compound  symmetry  case  functional  result
Br1 O1 Ti1  Pmmn  2D sheet, 1-layer slab  r²SCAN+rVV10  work function 4.87 eV
hexagonal close-packed Li(0001) surface  -  5.1-Å-thick slab  DFT-PBE  mean nearest-neighbour (NN) spacing 2.918 Å; distance between the top and bottom atomic planes of the slab 2.334 Å; shortest interatomic contact 2.918 Å
Se2 Sn1  -  Bi_Sn center in a sheet, with 25% bismuth  DFT (LDA)  work function 5.80 eV
Ca1 Li1 Sn1  P-6m2  Cd_Li center (3-fold site), 1 in every 12 substituted  DFT-PBEsol  energy of substitution -0.15 eV